Calculated properties

MACE-MPA-0 (machine-learned potential) gives PtCu₂Al₂ (space group #156) a volume of 15.1 Å3/atom.